First-principles data

1. Ag1 Al1 Ba1 Ga2 in C2, #5: DFT-r2SCAN D(E) averaged from about 0.4 eV below to about 0.4 eV above E_F 0.384 states/eV per atom